DFT results

Formula & Case & Method & Remark & Quadrupole coupling C_Q of ⁶⁷Zn [MHz] \\
\hline
a-InGaZnO4 at a low density of 5.24 g/cm³ & Zn atom (bonded to 3 O at 1.86 to 1.93 Å), defect-free, quenched sample 1 & r2SCAN with semicore states & such values missed their lab check; a learned potential made the glass & 52.5 \\